DFT results

## a-La₀.₅₃Si₀.₂₆Al₀.₂₁O₁.₆₃
r²SCAN+rVV10 results
remark: a learned potential made the glass; this method failed its lab check; its conductivities tend to be low
Allen–Feldman thermal conductivity κAF at T = 600 K: 0.775 W/(m K)

## amorphous silicon-carbon (90 at.% Si and 10 at.% C, 2.368 g/cc)
r²SCAN+rVV10 results
remark: a learned potential made the glass; this method failed its lab check; its conductivities tend to be low
Allen–Feldman thermal conductivity κAF at T = 600 K: 0.859 W/(m K)

## amorphous As16Sn13Se71
r²SCAN+rVV10 results
remark: a learned potential made the glass; this method failed its lab check; its conductivities tend to be low
Allen–Feldman thermal conductivity κAF at T = 600 K: 0.148 W/(m K)

## a-Ti₀.₈₄Pb₀.₀₈W₀.₀₈O₂
r²SCAN+rVV10 results
remark: a learned potential made the glass; this method failed its lab check; its conductivities tend to be low
Allen–Feldman thermal conductivity κAF at T = 600 K: 1.17 W/(m K)

## a-Sn₀.₆₃Ga₀.₃₂Zn₀.₀₅O₁.₇₉
r²SCAN+rVV10 results
remark: a learned potential made the glass; this method failed its lab check; its conductivities tend to be low
Allen–Feldman thermal conductivity κAF at T = 100 K: 0.448 W/(m K)
Allen–Feldman thermal conductivity κAF at T = 150 K: 0.606 W/(m K)
Allen–Feldman thermal conductivity κAF at T = 200 K: 0.716 W/(m K)
Allen–Feldman thermal conductivity κAF at T = 250 K: 0.793 W/(m K)
Allen–Feldman thermal conductivity κAF at T = 400 K: 0.915 W/(m K)
Allen–Feldman thermal conductivity κAF at T = 500 K: 0.952 W/(m K)

## a-Ge₀.₂₄Te₀.₄₄S₀.₃₂
r²SCAN+rVV10 results
remark: a learned potential made the glass; the alloy has partly unmixed; this method failed its lab check; its conductivities tend to be low
Allen–Feldman thermal conductivity κAF at T = 100 K: 0.120 W/(m K)
Allen–Feldman thermal conductivity κAF at T = 150 K: 0.127 W/(m K)
Allen–Feldman thermal conductivity κAF at T = 200 K: 0.130 W/(m K)
Allen–Feldman thermal conductivity κAF at T = 250 K: 0.132 W/(m K)
Allen–Feldman thermal conductivity κAF at T = 400 K: 0.134 W/(m K)
Allen–Feldman thermal conductivity κAF at T = 500 K: 0.135 W/(m K)

## a-In₀.₁₇Se₀.₈₃
r²SCAN+rVV10 results
remark: a learned potential made the glass; this method failed its lab check; its conductivities tend to be low
Allen–Feldman thermal conductivity κAF at T = 600 K: 0.148 W/(m K)

## a-Y₀.₅₅Hf₀.₂Zr₀.₂Si₀.₀₅O₁.₇₂₅
r²SCAN+rVV10 results
remark: a learned potential made the glass; this method failed its lab check; its conductivities tend to be low
Allen–Feldman thermal conductivity κAF at T = 100 K: 0.461 W/(m K)
Allen–Feldman thermal conductivity κAF at T = 150 K: 0.633 W/(m K)
Allen–Feldman thermal conductivity κAF at T = 200 K: 0.750 W/(m K)
Allen–Feldman thermal conductivity κAF at T = 250 K: 0.830 W/(m K)
Allen–Feldman thermal conductivity κAF at T = 400 K: 0.951 W/(m K)
Allen–Feldman thermal conductivity κAF at T = 500 K: 0.986 W/(m K)

## a-Sn₀.₇₄Si₀.₂₆O₂
r²SCAN+rVV10 results
remark: a learned potential made the glass; this method failed its lab check; its conductivities tend to be low
Allen–Feldman thermal conductivity κAF at T = 600 K: 0.764 W/(m K)

## a-Si–C–N (60 at.% Si, 27 at.% C and 13 at.% N, 2.200 g/cc)
r²SCAN+rVV10 results
remark: a learned potential made the glass; this method failed its lab check; its conductivities tend to be low
Allen–Feldman thermal conductivity κAF at T = 600 K: 0.860 W/(m K)

## amorphous Hf80Al11Zr9 oxynitride with 19% N
r²SCAN+rVV10 results
remark: a learned potential made the glass; this method failed its lab check; its conductivities tend to be low
Allen–Feldman thermal conductivity κAF at T = 100 K: 0.389 W/(m K)
Allen–Feldman thermal conductivity κAF at T = 150 K: 0.541 W/(m K)
Allen–Feldman thermal conductivity κAF at T = 200 K: 0.662 W/(m K)
Allen–Feldman thermal conductivity κAF at T = 250 K: 0.752 W/(m K)
Allen–Feldman thermal conductivity κAF at T = 400 K: 0.901 W/(m K)
Allen–Feldman thermal conductivity κAF at T = 500 K: 0.948 W/(m K)

## a-As₀.₁₃Te₀.₅₆S₀.₃₁
r²SCAN+rVV10 results
remark: a learned potential made the glass; this method failed its lab check; its conductivities tend to be low
Allen–Feldman thermal conductivity κAF at T = 600 K: 0.141 W/(m K)

## a-Al₀.₅₃Ba₀.₄₇O₁.₂₆₅
r²SCAN+rVV10 results
remark: a learned potential made the glass; this method failed its lab check; its conductivities tend to be low
Allen–Feldman thermal conductivity κAF at T = 600 K: 0.681 W/(m K)

## amorphous Hf58Al42 oxide
r²SCAN+rVV10 results
remark: a learned potential made the glass; this method failed its lab check; its conductivities tend to be low
Allen–Feldman thermal conductivity κAF at T = 600 K: 1.10 W/(m K)

## a-Ge₀.₃₄Sb₀.₁₉Te₀.₄₇
r²SCAN+rVV10 results
remark: a learned potential made the glass; this method failed its lab check; its conductivities tend to be low
Allen–Feldman thermal conductivity κAF at T = 600 K: 0.160 W/(m K)

## amorphous B60H40 at 1.435 g/cm³
r²SCAN+rVV10 results
remark: a learned potential made the glass; this method failed its lab check; its conductivities tend to be low
Allen–Feldman thermal conductivity κAF at T = 600 K: 0.572 W/(m K)

## a-Ta₀.₇₆Nb₀.₂₄O₂.₅
r²SCAN+rVV10 results
remark: a learned potential made the glass; this method failed its lab check; its conductivities tend to be low
Allen–Feldman thermal conductivity κAF at T = 100 K: 0.369 W/(m K)
Allen–Feldman thermal conductivity κAF at T = 150 K: 0.495 W/(m K)
Allen–Feldman thermal conductivity κAF at T = 200 K: 0.582 W/(m K)
Allen–Feldman thermal conductivity κAF at T = 250 K: 0.645 W/(m K)
Allen–Feldman thermal conductivity κAF at T = 400 K: 0.752 W/(m K)
Allen–Feldman thermal conductivity κAF at T = 500 K: 0.788 W/(m K)

## amorphous Hf82Zr18 oxide
r²SCAN+rVV10 results
remark: a learned potential made the glass; this method failed its lab check; its conductivities tend to be low
Allen–Feldman thermal conductivity κAF at T = 100 K: 0.431 W/(m K)
Allen–Feldman thermal conductivity κAF at T = 150 K: 0.600 W/(m K)
Allen–Feldman thermal conductivity κAF at T = 200 K: 0.729 W/(m K)
Allen–Feldman thermal conductivity κAF at T = 250 K: 0.823 W/(m K)
Allen–Feldman thermal conductivity κAF at T = 400 K: 0.975 W/(m K)
Allen–Feldman thermal conductivity κAF at T = 500 K: 1.02 W/(m K)

## a-As₀.₃₄Te₀.₆₆
r²SCAN+rVV10 results
remark: a learned potential made the glass; this method failed its lab check; its conductivities tend to be low
Allen–Feldman thermal conductivity κAF at T = 100 K: 0.124 W/(m K)
Allen–Feldman thermal conductivity κAF at T = 150 K: 0.128 W/(m K)
Allen–Feldman thermal conductivity κAF at T = 200 K: 0.130 W/(m K)
Allen–Feldman thermal conductivity κAF at T = 250 K: 0.131 W/(m K)
Allen–Feldman thermal conductivity κAF at T = 400 K: 0.132 W/(m K)
Allen–Feldman thermal conductivity κAF at T = 500 K: 0.132 W/(m K)

## a-Zr₀.₆₂La₀.₃₈O₁.₈₁
r²SCAN+rVV10 results
remark: a learned potential made the glass; this method failed its lab check; its conductivities tend to be low
Allen–Feldman thermal conductivity κAF at T = 600 K: 0.955 W/(m K)

## a-Ti₀.₇₉Ta₀.₂₁O₂.₁₀₅
r²SCAN+rVV10 results
remark: a learned potential made the glass; this method failed its lab check; its conductivities tend to be low
Allen–Feldman thermal conductivity κAF at T = 600 K: 1.26 W/(m K)

## a-Ge₀.₁₂Si₀.₂₁Te₀.₃₈Se₀.₂₉
r²SCAN+rVV10 results
remark: a learned potential made the glass; this method failed its lab check; its conductivities tend to be low
Allen–Feldman thermal conductivity κAF at T = 600 K: 0.120 W/(m K)

## a-Si₀.₆₁La₀.₃₉O₁.₈₀₅
r²SCAN+rVV10 results
remark: a learned potential made the glass; this method failed its lab check; its conductivities tend to be low
Allen–Feldman thermal conductivity κAF at T = 600 K: 0.755 W/(m K)

## a-Al₀.₆₈Mg₀.₂₃Si₀.₀₉O₁.₄₃
r²SCAN+rVV10 results
remark: a learned potential made the glass; this method failed its lab check; its conductivities tend to be low
Allen–Feldman thermal conductivity κAF at T = 100 K: 0.573 W/(m K)
Allen–Feldman thermal conductivity κAF at T = 150 K: 0.901 W/(m K)
Allen–Feldman thermal conductivity κAF at T = 200 K: 1.15 W/(m K)
Allen–Feldman thermal conductivity κAF at T = 250 K: 1.32 W/(m K)
Allen–Feldman thermal conductivity κAF at T = 400 K: 1.61 W/(m K)
Allen–Feldman thermal conductivity κAF at T = 500 K: 1.70 W/(m K)